Simulation summary

crystal, space group, method, average volume per atom [Å³/atom]
Cs2CdCrCl6 (cesium cadmium chromium chloride), P4_2/mnm, DFT-PBE, 29.3
Ca3S2Br2, R-3m, r2SCAN+rVV10, 26.5